Calculated properties

TiZr3Te12 (Cm) was studied in HSE06+D3(BJ) (remark: doubtful: it includes the strain energy of another functional's geometry), where its ΔE_mix vs. P21/m ZrTe3 and P21/m TiTe3 equals 6.067 meV atom⁻¹.
Ti3ZrTe12 (Cm) was studied in DFT-r2SCAN (remark: doubtful: it includes the strain energy of another functional's geometry), where its ΔE_mix vs. P21/m ZrTe3 and P21/m TiTe3 equals 6.378 meV atom⁻¹.